crystal; space group; system; functional; ΔE_sub [eV]
GaBP2; P3m1, no. 156; Zn dopant on a B site (site 2 of 2), on 1 of 8 sublattice sites; DFT-r2SCAN; 0.1